We ran HSE06 hybrid DFT on Ca9Pb3O2 (space group P-3m1, #164) and found that its theoretical E_gap is 0.63 eV.

When GdNiGe (space group Pnma, #62) is calculated with r2SCAN meta-GGA, the shear modulus is 58 GPa and the E-modulus is 147 GPa.

We ran the study of a defect (r2SCAN, against HSE06's band edges) on interstitial cobalt (Co_i) in Y3Si6N11 (space group P4bm, #100) and found that its formation energy of the defect with the Fermi level at mid-gap, under growth conditions that favour it is 1.91 eV and its midgap interstitial formation energy E_form relative to the elemental phase is 1.91 eV.

When MgCd2S3 (space group Cmc2_1, #36) is calculated with r2SCAN meta-GGA, the magnetization M is 0.00 Bohr magnetons per atom.